Simulation summary

PET-OMat-S (machine-learned potential) predicts that YLiGa (space group P63/mmc, #194) (at p = 4 GPa) has a cell volume per atom of 20 Å3/atom.
SG4 predicts that BaCaAs2 (space group P-6m2) (-2% uniaxial strain along [1-100]) has a cell volume per atom of 30 Å3/atom.